Calculated properties

| Formula | Case | Method | Remark | Result |
|---|---|---|---|---|
| α-cristobalite SiO2(101) with a single-silanol density of 4.9 nm⁻² | loss peak (mostly the Si-H stretch of SiH3 bonded to O) in the infrared difference spectrum (after less before, reacting groups only, field normal to the surface, 20 cm-1 line width) of the step O-SiH3* + H2O → O-SiH2(OH)* + H2 (earlier: SiH3(NiPr2) binds at O-H and loses NiPr2 as HNiPr2), 1.6 nm² cell | r2SCAN+rVV10 | such values missed their lab check in r2SCAN+rVV10; the product may have lower forms | harmonic wavenumber 2231 cm^-1 |
| melt-quenched amorphous InGaZnO4 (quench rate 3 K/ps) | O atom (neighbours Ga at 1.78 Å (which has 4 O), Zn at 2.02 Å (4 O), In at 2.18 Å (5 O); 2.22 Å from the defect) at an O vacancy (charge +2; the missing O was bonded to 2 In and 1 Ga; nearest metals In at 2.5 Å, In at 2.6 Å, Ga at 2.6 Å, Ga at 3.2 Å and Zn at 3.2 Å) | r2SCAN with a full core hole | such values missed their lab check; a learned potential made the glass | O K-edge XAS onset shift vs. the same atom in the defect-free structure -1.05 eV; change in oxygen K-edge X-ray absorption centroid energy from that of the same atom without the defect 0.05 eV |